r2SCAN, without spin-orbit coupling, averaged at 300 K, over all directions run on Sn12Ge11TeO48 (space group P2/m, #10) finished: average hole effective mass = 2.76 mₑ
r2SCAN+rVV10, without spin-orbit coupling, averaged at 300 K, over all directions run on K2Ba3Hf2O5ClF5 (space group P4mm, #99) finished: average hole effective mass = 1.83 mₑ
r2SCAN, without spin-orbit coupling, averaged at 300 K, over all directions run on Cu18MnIn9Ga7HfO36 (space group P3m1) finished: average hole effective mass = 18.16 mₑ
r2SCAN+rVV10, averaged at 300 K run on InAsO4 (space group P2/c, #13) finished: average hole effective mass = 5.03 mₑ
r2SCAN+rVV10, without spin-orbit coupling, averaged at 300 K, over all directions run on InVF3 (space group Pm-3m, #221) finished: average hole effective mass = 31.68 mₑ
r2SCAN+rVV10, averaged at 300 K run on Cd(OH)Cl (space group P-3m1, #164) finished: average hole effective mass = 2.09 mₑ
r2SCAN+rVV10, without spin-orbit coupling, averaged at 300 K, over all directions run on K4Bi2Si2O7(CO3)2 (space group R-3m, #166) finished: average hole effective mass = 3.15 mₑ
r2SCAN+rVV10, averaged at 300 K run on InGeAsO6 (space group P321, #150) finished: average hole effective mass = 6.20 mₑ